Calculated properties

DFT-r2SCAN run on amorphous In-Ga-Zn oxide (In:Ga:Zn = 2:3:1), Zn atom (bonded to 3 O; to 4 O without the defect; 3.19 Å from the defect) at interstitial H (charge -1; as a hydroxyl; nearest metals Ga at 2.3 Å, In at 2.8 Å, In at 2.8 Å, In at 2.9 Å and Ga at 2.9 Å) (remark: not checked against measurements; a learned potential made the glass; metals trap two of the electrons, and in HSE06 such forms are almost never as stable as charge +1; includes a lasting rearrangement of the glass; without the cell's charged background, about 0.2 eV higher per unit of positive charge; with the core hole its sign may differ) finished: initial-state Zn 1s core-level binding energy shift relative to the Zn average in the defect-free film = 1.04 eV, initial-state zinc 1s core-electron binding energy minus that of the same atom without the defect = 0.78 eV
DFT-r2SCAN run on initially bare TiN(100), with N replaced by 3 Cl at 1.4 per nm², recoil ejection of TiCl from the surface, kick along the outward normal to the group TiCl as a whole with ligands that it shared with its neighbours, which has 4 Ti-N and 3 Cl-Ti bonds to the surface and whose Ti lies 2.53 Å below the highest atom, 0.71 nm² cell at 0 K finished: mean d_Ti-N to the surface prior to the kick = 2.07 Å, mean d_Cl-Ti to the surface prior to the kick = 2.72 Å, intra-group Ti-Cl bond length in the unkicked structure = 2.72 Å, initial net Bader charge of the group = 0.92 e, QTAIM charge of the kicked Ti atom prior to the kick = 1.68 e, mean Bader charge on the bonded N neighbors before the kick = -1.70 e
LAK on r²SCAN geometries run on a-In-Zn-O (cation ratio In:Zn = 1:3), O atom (bonded to 3 In and 1 Zn; 3.50 Å from the defect) at an O vacancy holding one H (charge -1; as H on metal; the missing O was bonded to 3 In and 1 Zn; nearest metals In at 1.6 Å, In at 2.0 Å, Zn at 2.3 Å, In at 2.7 Å and In at 3.6 Å) (remark: such values missed their lab check; a learned potential made the glass; it may ionize in a larger cell; metals trap two of the electrons, and in HSE06 such forms are almost never as stable as charge +1) finished: ¹⁷O quadrupole coupling constant (C_Q) = -1.80 MHz
HSE06 ΔSCF on r²SCAN+rVV10 geometries run on NH2/NH-terminated β-Si3N4(0001) with 6.0 NH2 nm⁻² and 6.0 NH nm⁻², C atom (in a molecule with no bond to the surface; bonded to 2 C and 2 Co) of intact adsorbed dicobalt hexacarbonyl tert-butylacetylene, coverage 0.67 per nm² (remark: not checked against measurements; less sure, as electrons probably drifted into a level that the hole pulls down) finished: core-level C 1s binding-energy shift (relative to C bonded to 2 C and 2 Co in gaseous CCTBA) = -0.94 eV
LAK on r²SCAN geometries run on amorphous InGaZnO_x (In/Ga/Zn molar ratio 4/1/1), O atom (bonded to 2 In, 1 Ga and 1 Zn at 1.85 to 2.39 Å), defect-free, quenched sample 5 (remark: such values missed their lab check; a learned potential made the glass) finished: ¹⁷O quadrupole coupling constant (C_Q) = 3.70 MHz
TASK on r²SCAN geometries run on cubic SrTiO3 (Pm-3m) with Nb/(Nb+Ti) = 6.25% (1.0×10²¹ cm⁻³), periodic array of neutral dopants, at the undoped r2SCAN lattice, no spin-orbit coupling (remark: the same calculation in HSE06 missed its lab check; forms that distort the whole host were lower) finished: Fermi level position above the VBM = 2.960 eV, optical effective mass of electrons m*_opt = 0.738 mₑ, intraband plasma frequency = 1.40 eV
PBE0-D3(BJ)/SMD//B3LYP-D4 run on aqueous cleavage of the Ti-N bond of Ti(OOH)(OH)2-NHTi(OH)3 (a cluster model of titanium nitride in peroxide) by HCl, 3 further explicit waters, etchant at 1 mol/L, its parts already together, a path on which the metal first binds the new group (remark: this method missed its lab check; rough, as its top isn't a saddle; the metal has fewer neighbors than in many solids, so may react far more easily than its film; the metal may hold too few waters; ωB97M-V's barriers on metals are below measured ones; forms with a further bridge, which can be much lower, were left out) finished: effective activation Gibbs energy at 25 °C (maximum rise above the lowest preceding minimum, reactants included) = 61.8 kJ mol⁻¹, log10 of the Eyring rate constant per bond (s⁻¹) at 25 °C and 1 M preassociated etchant = 2.0
transition-state theory on HSE06-D3(BJ)//r²SCAN+rVV10 with a ωB97M-V cluster correction run on Ge(100)-(2×1), with one H on each dimer atom, etch step (*Ge)2(*GeH)Ge(OH) + H2O(g) + H2O(g) → (*Ge)(*GeH)Ge(OH)2 + *GeH + H2O(g) (H2O breaking the Ge-Ge back bond, with a second H2O as the proton's relay), 1.28 nm² cell (remark: r2SCAN+rVV10 missed its lab check on barriers) finished: log10 k (k in s⁻¹, reaction from the adsorbed state, 25 °C) = -22.6, log10 k (k in s⁻¹, reaction from the adsorbed state, 250 °C) = -8.0, log10 k (k in s⁻¹, reaction from the adsorbed state, 600 °C) = -0.2
r²SCAN + T-matrix and Boltzmann transport run on c-BN, iron replacing boron (Fe_B), charge -2, 3 unpaired electrons, no free-carrier scattering (remark: this method missed its lab check on dopants that give free carriers; the defect's scattering is probably a little low; leaves out scattering by the defect's spin or reorientation) finished: defect density required to reduce the lattice thermal conductivity by 10% at room temperature = 3.4e+18 cm⁻³, defect density required to reduce the lattice thermal conductivity by 50% at room temperature = 5.6e+19 cm⁻³
optB86b-vdW on r²SCAN geometries run on TiSi2 (Cmcm), In migration by the interstitial mechanism, axes a < c < b (remark: not checked against measurements; a lower, disordered structure isn't counted) finished: barrier to migration parallel to the (010) plane = 1.98 eV, E_m (3D) = 2.34 eV, solution energy at the highest saddle point, relative to bulk In = 7.71 eV
binary-encounter-Bethe (BEB) theory on G0W0 levels//ωB97X-D3(BJ) run on gaseous MnOCl2, name: dichlorooxomanganese (remark: not checked against measurements) finished: k_ion (Maxwellian electrons, k_BT = 2 eV) = 1.5e-16 m³/s, k_ion (Maxwellian electrons, k_BT = 3 eV) = 1.6e-15 m³/s, k_ion (Maxwellian electrons, k_BT = 5 eV) = 1.2e-14 m³/s, k_ion (Maxwellian electrons, k_BT = 10 eV) = 7e-14 m³/s
HSE06 ΔSCF on r²SCAN geometries run on low quartz (SiO2), germanium-lithium pair (Ge_Si–Li_i), charge +1, atom: Li with 4 O at 1.93 to 1.98 Å and 2 Si at 2.56 to 2.59 Å, part of the defect (remark: such values missed their lab check, which had only other elements) finished: Li 1s core-level shift with respect to the lithium interstitial in the +1 charge state = -0.13 eV
rev-vdW-DF2 on r²SCAN+rVV10 geometries run on LaAlO3 glass, reaction La-O + H2 → La-H + H-O of one molecule with one La-O bond, at one 2.68 Å bond picked as typical, with the attacked La bonded to 6 O, and the leaving O to 1 Al and 3 La at angles of 92°, 100° and 141° to the bond (remark: barely checked against measurements; a learned potential made the glass; other bonds change too; probably about 0.2 eV too low, to judge by coupled cluster on molecules; the search is unsure in glasses with a metal; the attacked bond doesn't fully break) finished: TS energy (relative to the isolated molecule and bare glass) = 2.13 eV, activation energy E_a from the lowest-energy pre-reaction state at the bond = 1.19 eV
HISS run on H interstitial near the amorphous Al2O3/bixbyite In2O3(001) interface, 2.1 Å into the bixbyite In2O3 from interface 1, bonded to 1 O at charge +1, bonded to 1 In at charge -1 (remark: one site in one model; not converged with the cell's size; its depth differs with its charge; the same calculation in HSE06 missed its lab check) finished: effective correlation energy U_eff at charge state 0 = -3.41 eV
DFT-r2SCAN run on a-In-Zn-O (cation ratio In:Zn = 1:5), Zn atom (bonded to 4 O; 3.71 Å from the defect) at interstitial H (charge -1; as H on metal; nearest metals Zn at 1.7 Å, Zn at 1.8 Å, Zn at 2.2 Å, Zn at 2.7 Å and Zn at 2.7 Å) (remark: not checked against measurements; a learned potential made the glass; usually not the lowest form at this charge; without the cell's charged background, about 0.2 eV higher per unit of positive charge; with the core hole its sign may differ) finished: initial-state Zn 1s core-level binding energy shift relative to the Zn average in the defect-free film = 0.21 eV, initial-state zinc 1s core-electron binding energy minus that of the same atom without the defect = -0.10 eV
LAK on r²SCAN geometries run on a-Ga-Zn-O (cation ratio Ga:Zn = 1:1), O atom (bonded to 2 Ga and 2 Zn; 3.82 Å from the defect) at interstitial H (charge +1; as a hydroxyl; nearest metals Ga at 2.4 Å, Zn at 2.6 Å, Ga at 2.7 Å, Zn at 2.9 Å and Ga at 3.1 Å) (remark: such values missed their lab check; a learned potential made the glass) finished: ¹⁷O quadrupole coupling constant (C_Q) = 2.38 MHz
r²SCAN with semicore states run on amorphous InGaZnO_x (In/Ga/Zn molar ratio 1/4/1), Ga atom (bonded to 4 O at 1.85 to 1.88 Å), defect-free, quenched sample 6 (remark: such values missed their lab check; a learned potential made the glass) finished: ⁷¹Ga quadrupolar coupling constant C_Q = 18.1 MHz
r²SCAN+rVV10 run on non-polar orthorhombic (Pbcn) HfO2 with Sc on 9.38% of the cation sites and P on 9.38% of the cation sites, stress-free, one quasi-random Hf26Sc3P3O64 cell (remark: not checked against measurements) finished: theoretical E_g (counting any defect levels) = 4.33 eV
DFT-r2SCAN run on zinc blende GaSb (No. 216), gallium–antimony divacancy (Vac_Ga–Vac_Sb), charge 0, atom: Ga with 3 Sb at 2.60 to 2.62 Å, 3.2 Å from the defect finished: ground-state Bader charge of Ga = 0.31 e
DFT-PBEsol run on amorphous InGaZnO4 with 6.9 OH per nm², band of the symmetric Si-H stretch of SiH2 bonded to two O (one mode per cell) at the reacting site after the step O-SiH2(NEt2)* + H2O → O-SiH2(OH)* + HNEt2 (earlier: SiH2(NEt2)2 binds at O-H and loses NEt2 as HNEt2), 1.2 nm² cell (remark: not checked against measurements; one small patch, and a learned potential made the glass; the product may have lower forms) finished: infrared intensity per cell for polarization perpendicular to the surface = 6.4 km/mol
DFT-r2SCAN run on an extra Ir atom in amorphous CaMgSi2O6, mean over cells' lowest sites (remark: not checked against measurements; a learned potential made the glass) finished: charge-state transition level (+3/+2) referenced to the VBM = 1.67 eV, charge-state transition level (+2/+1) referenced to the VBM = 1.89 eV, charge-state transition level (+1/0) referenced to the VBM = 2.37 eV, charge-state transition level (0/-1) referenced to the VBM = 2.81 eV
r²SCAN+rVV10 run on AlN(0001) after 4.0 HCl per nm² adsorb on a surface having three Al–OH and one Al–H2O per four top-layer Al atoms, 1.00 nm² cell (remark: a rebuilt layer, which a real surface needn't reach; the polar slab has an unscreened field; the starting surface has a lower form) finished: Q_Bader (mean) of added Cl bound to 1 Al = -0.83 e, mean length of the Cl-Al bonds formed by added Cl with Al coordination number 1 = 2.170 Å
DFT-HSE06 run on beta-Ga2O3 (No. 12), lithium-hydrogen pair (Li_Ga–H_i), charge +1, spin 1, on the Ga site with 4 O at a mean 1.84 Å, about Cs symmetry, nucleus: H with 1 O at 0.97 Å, part of the defect, 3.39 Å from the atom with the most spin finished: smallest-magnitude principal value of the ¹H hyperfine tensor = -1.15 MHz, ¹H principal hyperfine coupling constant (intermediate in magnitude) = -1.57 MHz, largest-magnitude principal value of the ¹H hyperfine tensor = 1.97 MHz
harmonic transition-state theory on RPBE//rev-vdW-DF2 run on reaction Mo((CH3)3CN)2(N(CH3)2)2* → Mo((CH3)3CN)2(N(CH3)2)* + N(CH3)2* on Si-terminated tetragonal MoSi2(112) precovered with 4.8 CH3 per nm², 1.65 nm² cell (remark: the surface itself rearranges; the layer rearranges into a higher form than its reference, and a lower one may exist; may be too fast, as any rise to the separated fragments isn't counted; the reactant is unbound in this method, so this means little) finished: lg(k_fwd/s⁻¹) at 200 °C = -49.1, lg(k_fwd/s⁻¹) at 300 °C = -39.2, lg(k_fwd/s⁻¹) at 400 °C = -32.3